First-principles data

When Be on Ga's site next to Li on Ga's site in beta-Ga2O3 (C2/m) (charge -2, spin 1/2, on the Ga site with 4 O at a mean 1.84 Å and the Ga site with 6 O at a mean 2.00 Å, about C1 symmetry, nucleus: O with 3 Ga at 1.86 to 1.95 Å, 2.67 Å from the atom with the most spin) is calculated with PBEsol on HSE06 geometries, the isotropic ¹⁷O hyperfine coupling a is -10.4 MHz, the axial ¹⁷O hyperfine coupling b (A∥ = a + 2b) is -16.7 MHz, the quadrupole coupling eQVzz/h of ¹⁷O is 4.43 MHz and the net spin on the atom (in its Voronoi cell) is 0.102 electrons. We ran RPBE//rev-vdW-DF2 on atomic Br adsorbed on Al-terminated D023-ZrAl3(110) (remark: the same calculation in rev-vdW-DF2 missed its lab check on binding energies) and found that its harmonic free energy of adsorption at 10 Pa (200 °C) is -2.24 eV, its harmonic free energy of adsorption at 10 Pa (300 °C) is -2.04 eV and its harmonic free energy of adsorption at 10 Pa (400 °C) is -1.83 eV. We ran HISS on an undercoordinated As with two Ga neighbours and one As neighbour near the Al₂O₃/GaAs(001) interface with an As-terminated GaAs (1.2 Å into the GaAs from interface 1, the upper As-terminated (001) face of GaAs against Al2O3, total charge -1, reaction: As-H + H in a bond of the channel → bare As + H2) (remark: one path at one site in one model; the bonds that change differ from those named; more than one step, with one saddle converged; not checked against measurements) and found that its energy of the transition state relative to the neutral dangling bond alone, H2 in the gas and an electron at the conduction edge of GaAs is -0.08 eV. We ran transition-state theory on rev-vdW-DF2//r²SCAN+rVV10 on the reaction SnCl2(g) + H* → SnHCl2* (insertion in a surface bond) at a surface Si atom on H/Si(111) (1.15 nm² cell) (remark: not checked against measurements) and found that its log10 of the rate constant of crossing the barrier in s⁻¹ (from the adsorbed state, 800 °C) is 5.5 and its log10 of the rate constant of crossing the barrier in s⁻¹ (from the adsorbed state, 1000 °C) is 6.5. When the reaction SiH(CH3)3* → Si(CH3)3* + H* on Mo(110) precovered with 10.7 O per nm² (1.12 nm² cell) is calculated with RPBE//rev-vdW-DF2 (remark: the layer has a lower arrangement that the search missed; the barrier may be too high, as the path starts above the reactants' lowest state; the saddle has no imaginary mode on a rigid slab), the activation barrier from the adsorbed reactant is 1.28 eV. We ran RPBE ΔSCF on r²SCAN+rVV10 geometries on an O atom (in CO; bonded to C; one of 2 alike) of the adsorbed product of the step Co(C5H5)(CO)* → Co(C5H5)* + CO* (earlier: CoCp(CO)2 dissociates at its bond to CO) on bare Pt(111) (coverage 0.94 per nm²) (remark: its lab check passed, but had no case like this; the program warned about the relaxation's electronic state; the product may have lower forms) and found that its core-level O 1s binding energy (from the Fermi level, calibrated to one measured line) is 530.42 eV. We ran ωB97M-V/SMD//B3LYP-D4 on Si-N bond breaking in silicon oxynitride (modeled by the cluster Si(OSiH₃)₃-NHSiH₃) by H2O with assistance from NH₃ in aqueous solution (3 further explicit waters, etchant at 1 mol/L, associative path) (remark: this method missed its lab check) and found that its electronic energy of the reactant complex relative to the separated reactants is -33.3 kJ/mol, its electronic energy of the first transition state relative to the separated reactants (Si-O forms) is -22.2 kJ/mol, its electronic energy of the first intermediate relative to the separated reactants (adduct) is -27.7 kJ/mol, its electronic energy of the second transition state relative to the separated reactants (H transfer) is -27.6 kJ/mol, its electronic energy of the second intermediate relative to the separated reactants (adduct) is -59.7 kJ/mol and its electronic energy of the third transition state relative to the separated reactants (H transfer) is -15.9 kJ/mol. When the reaction Sc(N(CH3)2)3(g) + 3 Al(CH3)3(g) + 3 H2(g) → Al3Sc(s) + 3 HCN(g) + 12 CH4(g) is calculated with CCSD(T) with measured sublimation enthalpies and rev-vdW-DF2's formation energy of the solid, the reaction enthalpy at 298 K is -3.70 eV. When a C atom (in C2H6Al; bonded to 3 H and Al; one of 2 alike) of the adsorbed product of the step O-H* + AlMe3 → O-AlMe2* + CH4 on (0001) surface of α-quartz (SiO₂) with 9.7 geminal silanol groups per nm² (coverage 0.70 per nm²) is calculated with PBEsol ΔSCF on r²SCAN+rVV10 geometries (remark: its lab check passed, but had no case like this; the product may have lower forms), the core-level C 1s binding energy (from the vacuum level of the adsorbate-free surface, calibrated to one measured line) is 288.67 eV. We ran harmonic transition-state theory on optB88-vdW//rev-vdW-DF2 on dissociation of adsorbed SiCl₄ into adsorbed SiCl₃ and adsorbed Cl on Ni-terminated δ-Ni₂Si(100), axes ordered b < a < c, at a PF₃ precoverage of 2.9 nm⁻² (1.05 nm² cell) (remark: the same calculation in rev-vdW-DF2 missed its lab check on clean surfaces' barriers; the layer rearranges into a higher form than its reference, and a lower one may exist; the saddle is mainly another motion than the bond's breaking) and found that its log10 of the forward rate constant in s⁻¹ (200 °C) is 6.4, its log10 of the forward rate constant in s⁻¹ (300 °C) is 7.4, its log10 of the forward rate constant in s⁻¹ (400 °C) is 8.1 and its log10 of the backward rate constant in s⁻¹ (300 °C, per site at unit coverages) is -1.9. When the recoil ejection of MgCl from the surface of MgO(100) slab, bare before O was replaced by 2 Cl at 5.7 per nm² (kick along the outward normal to the group MgCl as a whole with ligands that it shared with its neighbours, which has 5 Mg-Cl and 1 Cl-Mg bonds to the surface and whose Mg lies 1.42 Å below the highest atom, 1.41 nm² cell at 0 K) is calculated with r²SCAN+rVV10 on r²SCAN geometries (remark: not checked against measurements), the frozen-atom removal energy (to take neutral MgCl far away with every atom frozen) is 7.79 eV. When Lu on Hf's site next to a vacancy of O in monoclinic HfO2 (P21/c) (charge 0, spin 1/2, on the O site with 3 Hf at a mean 2.08 Å, about C1 symmetry, nucleus: O with 3 Hf at 2.04 to 2.17 Å, 3.73 Å from the atom with the most spin) is calculated with r²SCAN on HSE06 geometries, the quadrupole coupling eQVzz/h of ¹⁷O is 1.03 MHz and the net spin on the atom (in its Voronoi cell) is 0.036 electrons. When calcium oxide (Fm3̄m, #225) (in shear on (111) along [11-2], other stresses relaxed) is calculated with r²SCAN (remark: past the first instability in r2SCAN), the strain normal to the plane (at 21% shear strain) is 3.8 %, the strain normal to the plane (at 24.5% shear strain) is 5.0 %, the strain normal to the plane (at 28% shear strain) is 6.2 %, the strain normal to the plane (at 31.5% shear strain) is 7.6 %, the strain normal to the plane (at 35% shear strain) is 8.8 % and the strain normal to the plane (at 38.5% shear strain) is 10.2 %. When an H atom (neighbours Zn at 1.67 Å (which has 3 O), Zn at 1.69 Å (3 O); nearest O at 2.57 and 2.61 Å) at an O vacancy holding one H (charge +1; as H on metal; the missing O was bonded to 4 Zn; nearest metals Zn at 1.9 Å, Zn at 2.0 Å, Zn at 2.2 Å, Zn at 2.3 Å and Zn at 2.7 Å) in a-InZnO (In:Zn = 1:5) is calculated with LAK on r²SCAN geometries (remark: such values missed their lab check, which had only other elements; a learned potential made the glass), the quadrupole coupling C_Q of ²H is 0.057 MHz and the field-gradient asymmetry η is 0.57. When interstitial C in monoclinic ZrO2 (P21/c) (net spin 0 μB at charge +4 and 1 μB at charge +3, in a metastable form at charge +4) is calculated with DD-r²SCAN (remark: one charge is never the lowest (negative U); the host also self-traps holes; such barriers missed their lab check, and real ones can be far lower), the classical capture barrier from the configuration-coordinate curves (hole capture at charge +3) is 0.10 eV and the Marcus capture barrier (hole capture at charge +3) is 0.11 eV. We ran G0W0@ωB97X-D3(BJ)//ωB97X-D3(BJ) on gaseous CoCl2(NHMe2) (name: dichloro(dimethylamine)cobalt) (remark: not checked against measurements) and found that its binding energy of occupied level 7 (counted from the highest, with levels of like energy grouped) is 11.4 eV, its binding energy of occupied level 8 (counted from the highest, with levels of like energy grouped) is 11.5 eV, its binding energy of occupied level 9 (counted from the highest, with levels of like energy grouped) is 11.6 eV, its binding energy of occupied level 10 (counted from the highest, with levels of like energy grouped) is 11.7 eV, its binding energy of occupied level 11 (counted from the highest, with levels of like energy grouped) is 11.9 eV and its binding energy of occupied level 12 (counted from the highest, with levels of like energy grouped) is 12.2 eV. When the Mn_Co-C_i pair in cobalt (Fm3̄m, #225) (108-site supercell, 3.96 Å apart, sharing 1 host neighbour, C beside 6 Co, antiparallel moments) is calculated with r²SCAN, the shortest C-Co distance is 1.86 Å. We ran r²SCAN on carbon in place of oxygen plus added hydrogen close to where amorphous Al₂O₃ meets the (001) surface of bixbyite-phase In₂O₃ (2.5 Å into the bixbyite In2O3 from interface 1) (remark: one site in one model; includes a wider rearrangement of the stack; not checked against measurements) and found that its binding energy (positive if bound) relative to a free H atom (charge +2 before and after) is 1.35 eV. We ran HSE06 on oxygen vacancy near the HfO₂/GaN(0001) interface (2.1 Å into the amorphous HfO2 from interface 2, the N face, (000-1), of GaN against HfO2, at a site bonded to 3 Hf) (remark: one site in one model) and found that its net spin moment (charge state 0) is 0.00 μB and its shortest distance across the vacancy, Hf-Hf (charge state 0) is 3.10 Å. We ran PBEsol ΔSCF on HSE06 geometries on an added S atom (bonded to 1 O at 1.64 Å and 2 Al at 2.35 to 2.45 Å; 5.6 Å into the amorphous Al2O3 from the interface) at an O vacancy with added S (charge +2; 5.6 Å into the amorphous Al2O3 from the interface) in a stack of a-Al₂O₃-coated a-InGaZnO₄ (remark: atoms' shifts narrowly missed their lab check; one small model of the interface; includes a wider rearrangement of the stack; a final state kept from drawing electrons into an empty level) and found that its core-level S 2p3/2 binding energy (on a scale that puts the mean O 1s line of the amorphous Al2O3 at 531 eV, calibrated to one measured line of each element) is 164.26 eV. When an Os_Sn center in tetragonal rutile tin dioxide (net spin 2 μB at charge +2 and 3 μB at charge +1, in a metastable form at charge +2) is calculated with HISS (remark: from an extrapolated curve; such barriers missed their lab check, and real ones can be far lower), the classical capture barrier from the configuration-coordinate curves (hole capture at charge +1) is 0.00 eV. When a Hf atom (bonded to 6 O at 1.91 to 2.20 Å; 6.0 Å from the defect's centre; 1.7 Å into the monoclinic HfO2 from the interface) at interstitial H (charge -1; 4.2 Å into the monoclinic HfO2 from the interface) in a stack of interface model of monoclinic HfO₂(001) on a-SiO₂ is calculated with r²SCAN ΔSCF on HSE06 geometries (remark: atoms' shifts narrowly missed their lab check; one small model of the interface; the frozen core made Hf's shifts 21% too large in test molecules), the core-level Hf 4f binding-energy shift (relative to the mean line inside the monoclinic HfO2 without the defect) is -0.47 eV. We ran PBEsol on rescaled r²SCAN geometries on one additional C atom incorporated in an amorphous Ti₄₇N₃₃O₂₀ matrix (mean over cells, without zero-point energy) (remark: not checked against measurements; a site's energy may be too low, if the glass itself settled; a most stable site has a host atom moved to another place, and a lower one may have been missed; a learned potential made the glass) and found that its solution energy at the most stable site (per atom, from diamond) is -0.91 eV. We ran r²SCAN + Kubo-Greenwood on PBEsol geometries on amorphous Ta72N18O10 (melt-quenched, atoms at rest) (remark: this method missed its lab check on glasses; a learned potential made the glass) and found that its residual resistivity is 206 μΩ cm. When the band of the umbrella of CH3 bonded to two Zn (mixed with the umbrella of CH3 bonded to Ga; one mode per cell) at the reacting site after the step AlMe2* → AlMe* + Me* (earlier: AlMe3 monomer dissociates at its bond to Me) on clean a-InGaZnO₄ (1.2 nm² cell) is calculated with PBEsol (remark: such values missed their lab check in r2SCAN+rVV10; one small patch, and a learned potential made the glass; the product may have lower forms), the harmonic wavenumber is 1177 cm-1. When Ga on As's site next to interstitial Li in zinc-blende GaAs (F-43m) (charge -1, C3v symmetry, local vibrational mode: the 2nd highest of 3, 2-fold degenerate) is calculated with r²SCAN, the share of the mode's kinetic energy (on the defect's Li) is 0.85, the share of the mode's kinetic energy (on an As 2.55 Å from the defect's Li, the highest in share of 3 such) is 0.03, the share of the mode's kinetic energy (on an As 2.55 Å from the defect's Li, the 2nd highest in share of 3 such) is 0.03 and the share of the mode's kinetic energy (on an As 2.55 Å from the defect's Li, the 3rd highest in share of 3 such) is 0.03. We ran r²SCAN on a Zn atom (bonded to 4 O; 3.77 Å from the defect) at an O vacancy (charge +2; the missing O was bonded to 2 In, 1 Ga and 1 Zn; nearest metals In at 2.3 Å, Zn at 2.5 Å, Ga at 2.8 Å, In at 2.8 Å and Ga at 3.0 Å) in a-In–Ga–Zn–O with cation ratio In:Ga:Zn = 1:1:2 (remark: not checked against measurements; a learned potential made the glass; without the cell's charged background, about 0.2 eV higher per unit of positive charge; with the core hole its sign may differ) and found that its initial-state Zn 1s binding-energy shift (relative to its element's mean in the defect-free film) is -0.12 eV and its initial-state Zn 1s binding-energy shift (relative to the same atom without the defect) is -0.08 eV. We ran r²SCAN on NiSi₂(111)/TiN(111) coincidence interface with Si and N terminations respectively, Al on a Si site (most stable site, one solute atom per 0.88 nm², matched at 7:12 surface cells, rotated by 10.9°, TiN strained by -2.8% and -2.8%) (remark: an idealized interface, with no sites tried inside the TiN) and found that its shortest Al-N distance from the solute is 1.92 Å, its shortest Al-Ni distance from the solute is 2.38 Å, its Bader charge of the Al solute is 2.19 e, its Hirshfeld magnetic moment of the Al solute is 0.00 μB and its Voronoi volume of the Al solute is 13.2 Å³. When the O_N–Sn_Ga center in wurtzite gallium nitride (P6₃mc, #186) (in its lowest form at each charge) is calculated with HSE06 (remark: the pair may not be bound; not checked against measurements), the transition level above the valence band top at a hydrostatic volume change of -1.5% (+2/0) is 2.474 eV, the transition level above the valence band top at a hydrostatic volume change of +1.5% (+2/0) is 2.442 eV, the transition level above the valence band top at -2% biaxial strain in the (001) plane (+2/0) is 2.424 eV, the transition level above the valence band top at +2% biaxial strain in the (001) plane (+2/0) is 2.322 eV, the transition level above the valence band top at -1% strain under uniaxial stress along [100] in the most favourable orientation (+2/0) is 2.397 eV and the transition level above the valence band top at +1% strain under uniaxial stress along [100] in the most favourable orientation (+2/0) is 2.414 eV. We ran r²SCAN ΔSCF on r²SCAN+rVV10 geometries on a surface O atom (bonded to H and 2 La, and to Hf of the adsorbate; 0.1 Å above the adsorbate-free surface's top heavy atom) beside intact adsorbed HfCl4 on hydroxylated (0001) surface of hexagonal La₂O₃ with 10.0 OH groups per nm² (coverage 0.83 per nm²) (remark: its lab check passed, but had no case like this; one of several forms of this termination; the surface is metastable, as it has a lower form; the substrate's O line converged slowly; a bond of the surface opens; a little less sure, as it converged slowly) and found that its core-level O 1s binding-energy shift (relative to the substrate's own line) is 3.01 eV and its final-state (screening) part of the O 1s shift (relative to the substrate's own line) is 1.25 eV. We ran optB88-vdW//rev-vdW-DF2 on Ir(acac)3(ads) → Ir(CH₃C(O)CC(CH₃)O)(acac)2(ads) + H(ads) on NH-precovered Ir(211) (5.5 NH/nm²) (1.82 nm² cell, acac: acetylacetonate) (remark: the same calculation in rev-vdW-DF2 missed its lab check on clean surfaces' barriers; the layer rearranges into a higher form than its reference, and a lower one may exist; the search may have missed a lower arrangement of the layer) and found that its activation barrier from the adsorbed reactant is 0.95 eV and its energy of the transition state less that on the clean surface, both relative to the gas is 2.07 eV. We ran r²SCAN on HSE06 geometries on a Li_Al center in corundum (alumina) (charge -1, spin 1/2, about C1 symmetry, nucleus: O with 3 Al at 1.79 to 1.90 Å and 1 Li at 1.90 Å, 2.95 Å from the atom with the most spin) and found that its quadrupole coupling eQVzz/h of ¹⁷O is 2.81 MHz and its net spin on the atom (in its Voronoi cell) is 0.030 electrons.